wurtzite GaN (space group P63mc), O on N's site next to a vacancy of N, charge 0, atom: Ga with 2 N at 2.00 Å, 1 O at 2.20 Å and 1 Ga at 2.65 Å, 1.7 Å from the defect by DFT (r2SCAN) => ground-state q_Bader(Ga) 0.92 e, change in Ga Bader charge relative to the perfect crystal -0.69 e